DFT results

monoclinic ZrO$_{2}$, Sc$_\text{Zr}$–Al$_\text{Zr}$ center, charge -1, spin 1/2, about C1 symmetry, nucleus: Zr with 7 O at 2.05 to 2.31 Å, 2.31 Å from the atom with the most spin
functional: DD-PBE0 on HSE06 geometries
remark: this charge is never the stable one
e²qQ/h (⁹¹Zr): -41.2 MHz
spin density integrated over the atom's Voronoi cell: -0.011 electrons